DFT results

formula	space group	functional	result
Br$_{6}$CsRb$_{2}$Tl$_{3}$	C2/m, No. 12	r²SCAN+rVV10	electron effective mass for density of states calculations 0.47 m_0; conduction band effective density of states N$_{c}$ at 300 K 8.1e+18 cm^-3; energy difference between the first and second conduction bands 0.56 eV; hole effective mass 2.4 m_0; m*$_{DOS}$,h 3.7 m_0; effective density of states in the valence band at 300 K 1.8e+20 cm^-3
Pt$_{5}$Zn$_{6}$	Immm, No. 71	DFT (r2SCAN)	cell volume per atom 14.9 Å³/atom
Zr3FeGe2	Pnma	DFT (r2SCAN)	enthalpy of formation -0.64 eV atom⁻¹
F$_{10}$Hg$_{4}$Ni	C2/m, No. 12	r²SCAN+U	net spin moment 0.00 μB per atom